## TaPb2ScO6 (space group Pmm2), Sn replacing Pb (Sn(Pb)), substituted fraction x = 1/8
DFT (PBE) results
remark: doubtful: it includes the strain energy of another functional's geometry
energy of substitution: 0.35 eV

## ordered WS1.5Se0.5 (space group P3m1), As replacing Se (As(Se)), substituted fraction x = 1/4
DFT (PBE) results
remark: doubtful: it includes the strain energy of another functional's geometry
energy of substitution: 1.56 eV

## NaAg2 (space group P6/mmm), Cd substituting for Ag, 1 in 18
DFT (PBE) results
remark: doubtful: it includes the strain energy of another functional's geometry
energy of substitution: -0.16 eV

## ordered SnS1.75Se0.25 (space group R3m), As replacing S (As(S)) (site 2 of 3), substituted fraction x = 1/14
PET-OMat-S (machine-learned potential) results
energy of substitution: 1.51 eV

## Al3PAs2 (space group Imm2), C replacing P (C(P)), substituted fraction x = 1/5
DFT (PBE) results
remark: doubtful: it includes the strain energy of another functional's geometry
energy of substitution: 2.50 eV

## MoNa2O4 (space group I41/amd), N replacing O (N(O)), substituted fraction x = 1/16
DFT (PBE) results
remark: doubtful: it includes the strain energy of another functional's geometry
energy of substitution: 4.95 eV

## Hf6O (space group P-31c), C substituting for O, 1 in 6
DFT (PBEsol) results
energy of substitution: 3.91 eV

## MnSiN2 (space group Pna21), Sb replacing Si (Sb(Si)), substituted fraction x = 1/8
DFT (r2SCAN) results
energy of substitution: 6.32 eV

## YScInN3 (space group Cm), C substituting for N (site 2 of 6), 1 in 12
DFT (PBEsol) results
energy of substitution: 3.79 eV

## HfZr3S8 (space group Pm), Ta substituting for Zr (site 1 of 3), 1 in 6
DFT (PBEsol) results
energy of substitution: 2.22 eV

## Ba5Si3 (space group P4/ncc), Sr substituting for Ba (13-fold site), 1 in 20
DFT (PBE) results
energy of substitution: -0.13 eV

## 4H-NbSe2 (space group P-6m2), S substituting for Se (site 2 of 4), 1 in 24
PBE+D3(BJ) results
energy of substitution: -0.45 eV

## Al2In4As5Sb (space group P1), Sn replacing Al (Sn(Al)) (site 1 of 2), substituted fraction x = 1/4
PET-OMat-S (machine-learned potential) results
energy of substitution: 0.78 eV

## CsCl-type LaZn (space group Pm-3m), Al substituting for Zn, 1 in 16
vdW-DF2 results
remark: doubtful: it includes the strain energy of another functional's geometry
energy of substitution: 0.19 eV

## ZnCd5SeTe5 (space group P3m1), Br replacing Te (Br(Te)) (site 4 of 5), substituted fraction x = 1/15
AM05 results
remark: doubtful: it includes the strain energy of another functional's geometry
energy of substitution: 0.48 eV

## 1T-TiTe2 (space group P-3m1), I substituting for Te, 1 in 18
PET-MAD-S 1.6 (machine-learned potential) results
remark: doubtful: it includes the strain energy of another functional's geometry
energy of substitution: -0.40 eV

## B2NP (space group P3m1), Si replacing P (Si(P)), substituted fraction x = 1/9
DFT (r2SCAN) results
energy of substitution: 1.76 eV

## Ti2BiNaO6 (space group R3), Sb replacing Ti (Sb(Ti)) (3-fold site), substituted fraction x = 1/8
AM05 results
remark: doubtful: it includes the strain energy of another functional's geometry
energy of substitution: 6.09 eV

## CaZnC2O6 (space group R-3), Ga substituting for C, 1 in 8
PBE+D4 results
remark: doubtful: it includes the strain energy of another functional's geometry
energy of substitution: 2.44 eV

## GaCuTe2 (space group R-3m), Ag replacing Cu (Ag(Cu)), substituted fraction x = 1/7
DFT (PBE) results
energy of substitution: -0.06 eV

## LuNbSe4 (space group P-6m2), Ta substituting for Nb, under -1% of biaxial strain in the (0001) plane, 1 in 4
vdW-DF-cx results
remark: doubtful: it includes the strain energy of another functional's geometry
energy of substitution: 0.15 eV

## SnPb4Se5 (space group R-3m), Sb replacing Se (Sb(Se)) (site 2 of 3), substituted fraction x = 1/20
DFT (r2SCAN) results
remark: doubtful: it includes the strain energy of another functional's geometry
energy of substitution: 1.85 eV

## rhombohedral Sb2Te3 (space group R-3m), As replacing Te (As(Te)) (6-fold site), substituted fraction x = 1/21
DFT (LDA) results
remark: doubtful: it includes the strain energy of another functional's geometry
energy of substitution: 0.62 eV

## NbWMo (space group P3m1), Pb substituting for Nb, 1 in 9
PET-OMAD-S (machine-learned potential) results
energy of substitution: 2.47 eV

## NiCoSi4 (space group P4/mmm), Cu replacing Ni (Cu(Ni)), substituted fraction x = 1/4
DFT (PBEsol) results
remark: doubtful: it includes the strain energy of another functional's geometry
energy of substitution: 1.76 eV

## Al2Zn3S6 (space group R3), Ga replacing Zn (Ga(Zn)), substituted fraction x = 1/9
DFT (PBE) results
remark: doubtful: it includes the strain energy of another functional's geometry
energy of substitution: 1.46 eV

## ordered Sc0.75In0.25N (space group Pmmm), O replacing N (O(N)) (site 3 of 5), substituted fraction x = 1/16
SCAN results
remark: doubtful: it includes the strain energy of another functional's geometry
energy of substitution: -2.75 eV

## ordered InP0.75As0.25 (space group R3m), Pb replacing In (Pb(In)) (site 3 of 4), substituted fraction x = 1/16
PET-OMat-S (machine-learned potential) results
energy of substitution: 1.15 eV

## As3P (space group R-3m), Bi replacing P (Bi(P)), substituted fraction x = 1/8
PET-OMat-S (machine-learned potential) results
remark: doubtful: it relaxed to a cell whose proportions differ from the given one's by over 8%
energy of substitution: 0.31 eV

## ordered Ga0.5Al0.5N (space group P3m1), Se replacing N (Se(N)) (site 3 of 6), substituted fraction x = 1/24
SevenNet-0+D3(BJ) (machine-learned potential) results
energy of substitution: 4.39 eV

## ZrPtGe (space group F-43m), Ta substituting for Zr, 1 in 8
DFT (PBEsol) results
energy of substitution: 2.32 eV

## ZrHf2Se6 (space group P-3m1), I replacing Se (I(Se)) (site 2 of 3), substituted fraction x = 1/24
PET-OMat-S (machine-learned potential) results
remark: doubtful: it includes the strain energy of another functional's geometry
energy of substitution: 0.29 eV